Simulation summary

| compound | symmetry | functional | result |
|---|---|---|---|
| Rb2TcI4Br2 | C2/m | r²SCAN+rVV10 | ΔE_f -1.06 eV per atom |
| ScFeC2 | Amm2 | r²SCAN | net magnetic moment μ 0.00 μB/atom |